Simulation summary

## cubic Rb₃W (#225)
PET-OMAD-S (machine-learned potential) results
remark: doubtful: the cell and its end members may not have kept one structure
energy of mixing from Rb and W in the Im-3m structure: 2061 meV/atom